Simulation summary

Within v2-sregTM, AgNi2VS4 (P-42m) is found to have a spin polarization P close to the Fermi level of -82.41 % and a largest single-site spin moment (m_max) of 0.630 μ_B.
Ni5Cu3 (R-3m) was studied in PBEsol (remark: doubtful), where its spin polarization P close to the Fermi level equals -52.91 %.
Co2Cu5Ni5 (C2/m) (+1.5% biaxial strain in the (001) plane, other dimensions held) was studied in r²SCAN, where its spin polarization P close to the Fermi level equals -60.55 %, its largest single-site spin moment (m_max) equals 2.064 μ_B, its total energy per atom referenced to zero strain equals 6.140 meV per atom and its mean in-plane stress (negative in compression) equals 5.699 GPa.
MnRhPd6 (Fmmm) was studied in PBEsol, where its spin polarization P close to the Fermi level equals 17.62 % and its largest single-site spin moment (m_max) equals 3.756 μ_B.
Within HSE06, NaAu3MnTe4 (P-43m) (on the lattice of NaAu3TiTe4) is found to have a spin polarization P close to the Fermi level of 42.49 % and a largest single-site spin moment (m_max) of 4.255 μ_B.
Fe3Pt2Co5 (P4/mmm) was studied in PBEsol, where its spin polarization P close to the Fermi level equals -53.83 %, its largest single-site spin moment (m_max) equals 2.677 μ_B and its orbital part of the moment on the most strongly magnetic element equals 0.043 μ_B.
Within r²SCAN, Co6Li2CdSi3 (Cmmm) (on the lattice of Co6Zn2CdSi3) is found to have a spin polarization P close to the Fermi level of -20.44 % and a largest single-site spin moment (m_max) of 0.443 μ_B.
Within PBEsol, Hf4Fe3Rh (P4/mmm) (remark: doubtful) is found to have a spin polarization P close to the Fermi level of 52.07 %.